Calculated properties

| formula | system | method | remark | result |
|---|---|---|---|---|
| pristine ZrN(100) | ordered monolayer of the carboxylic acid C11H5F17O2 (R-COOH → RCOO* + ½ H2, R = 1H,1H,2H,2H-perfluorodecyl) | rev-vdW-DF2 | not checked against measurements; a small difference, which magnifies errors | energy change per molecule added on taking the packing density from 2.73 to 3.18 per nm² (negative if energy is released) -3.1 eV; energy change per molecule added on taking the packing density from 3.18 to 3.82 per nm² (negative if energy is released) -3.6 eV |
| bare Ta(110) | ordered monolayer of the thiol C12H10S (R-SH → RS* + ½ H2, R = biphenyl-4-yl) | r2SCAN+rVV10 on rev-vdW-DF2 geometries | not checked against measurements; a small difference, which magnifies errors | energy change per molecule added on taking the packing density from 4.35 to 5.21 per nm² (negative if energy is released) -2.3 eV |
| bare β-Ga2O3(010) | ordered monolayer of the alcohol C12H26O (R-OH → RO* + H*, R = dodecyl, H* on a surface anion) | rev-vdW-DF2 | not checked against measurements; the uncoated surface has a lower, rebuilt form; a small difference, which magnifies errors | energy change per molecule added on taking the packing density from 2.91 to 4.37 per nm² (negative if energy is released) -2.3 eV |
| bare Pt(111) | ordered monolayer of the amine C12H27N (R-NH2 → RNH2*, R = dodecyl) | rev-vdW-DF2 | not checked against measurements; a small difference, which magnifies errors | energy change per molecule added on taking the packing density from 3.75 to 4.28 per nm² (negative if energy is released) -0.9 eV; energy change per molecule added on taking the packing density from 4.28 to 5.00 per nm² (negative if energy is released) -1.3 eV |
| clean cobalt (0001) surface | ordered monolayer of the thiol C12H10S (R-SH → RS* + ½ H2, R = biphenyl-4-yl) | optB88-vdW on rev-vdW-DF2 geometries | not checked against measurements; a small difference, which magnifies errors | energy change per molecule added on taking the packing density from 3.17 to 3.81 per nm² (negative if energy is released) -2.4 eV; energy change per molecule added on taking the packing density from 3.81 to 4.76 per nm² (negative if energy is released) -2.3 eV |
| clean (1-102) facet of α-phase Al2O3 | ordered monolayer of the sulfonic acid C4H10O3S (R-SO3H → RSO3* + H*, R = butyl, H* on a surface anion) | rev-vdW-DF2 | not checked against measurements; a small difference, which magnifies errors | energy change per molecule added on taking the packing density from 2.74 to 4.11 per nm² (negative if energy is released) -3.7 eV |
| clean silver (111) surface | ordered monolayer of the phosphonic acid C11H25O3P (R-PO(OH)2 → RPO3H* + ½ H2, R = undecyl) | BEEF-vdW on rev-vdW-DF2 geometries | not checked against measurements; a small difference, which magnifies errors | energy change per molecule added on taking the packing density from 3.47 to 3.97 per nm² (negative if energy is released) -1.8 eV; energy change per molecule added on taking the packing density from 3.97 to 4.63 per nm² (negative if energy is released) 0.0 eV |
| β-Si3N4(0001) surface with 6.0 OH/nm² and 6.0 NH/nm² | ordered monolayer of the silanetriol C11H24O3Si (O-H* + R-Si(OH)3 → O-Si(OH)2R* + H2O, R = undec-10-enyl) | optB88-vdW on rev-vdW-DF2 geometries | not checked against measurements; the silanes aren't cross-linked; the uncoated surface has a lower, rebuilt form; a small difference, which magnifies errors | energy change per molecule added on taking the packing density from 2.00 to 4.00 per nm² (negative if energy is released) -1.0 eV |
| bare Au(111) | ordered monolayer of the alkyne C12H5F17 (R-C≡CH → RCC* + ½ H2, R = 1H,1H,2H,2H-perfluorodecyl) | BEEF-vdW on rev-vdW-DF2 geometries | not checked against measurements; without the herringbone reconstruction; a small difference, which magnifies errors | energy change per molecule added on taking the packing density from 2.29 to 2.75 per nm² (negative if energy is released) -0.2 eV; energy change per molecule added on taking the packing density from 2.75 to 3.43 per nm² (negative if energy is released) -0.9 eV |
| pristine NiAl(110) | ordered monolayer of the alkyne C14H26 (R-C≡CH → RCC* + ½ H2, R = dodecyl) | optB88-vdW on rev-vdW-DF2 geometries | not checked against measurements; a small difference, which magnifies errors | energy change per molecule added on taking the packing density from 3.46 to 4.33 per nm² (negative if energy is released) -3.0 eV |
| clean rutile TiO2 (110) surface | ordered monolayer of the carboxylic acid C3H6O2 (R-COOH → RCOO* + H*, R = ethyl, H* on a surface anion) | rev-vdW-DF2 | not checked against measurements; sensitive to the slab's thickness; a small difference, which magnifies errors; at one density or more, protons moved, so the layer isn't quite the equation's product | energy change per molecule added on taking the packing density from 2.61 to 3.49 per nm² (negative if energy is released) -1.4 eV |
| clean copper (110) surface | ordered monolayer of the amine C4H11N (R-NH2 → RNH2*, R = butyl) | BEEF-vdW on rev-vdW-DF2 geometries | not checked against measurements; a thicker slab binds a little more weakly; a small difference, which magnifies errors | energy change per molecule added on taking the packing density from 3.72 to 4.46 per nm² (negative if energy is released) -0.6 eV; energy change per molecule added on taking the packing density from 4.46 to 5.58 per nm² (negative if energy is released) -0.4 eV |